We ran DFT-PBEsol on Ag₂CdSnTeS₂Se in Cm, #8 ([010] axis strained uniaxially by +2.4%) and found that its energy relative to the unstrained cell is 1.801 meV/atom and its uniaxial stress, positive in tension is 0.934 GPa.